DFT results

Within HISS, a titanium interstitial defect in m-HfO2 (net spin 1 μB at charge -1 and 0 μB at charge -2) (remark: the host also self-traps holes; such values missed their lab check) is found to have a vertical emission energy for radiative hole capture at charge state -2 of 5.58 eV.
Within DD-r2SCAN, a sulfur-for-nitrogen substitution in beta-Si3N4 [No. 176] (on the N site with 3 Si neighbours at a mean 1.73 Å, net spin 0 μB at charge +1 and 1 μB at charge 0) (remark: one charge is never the lowest (negative U); such values missed their lab check) is found to have a vertical emission energy for radiative capture of an electron by the defect in charge state +1 of 0.29 eV, a vertical absorption energy for exciting an electron from the defect at charge 0 to the conduction band of 5.04 eV, a vertical emission energy for radiative hole capture at charge state 0 of 1.91 eV and an E_opt (vertical), hole photoionization to the valence band from charge +1 of 6.66 eV.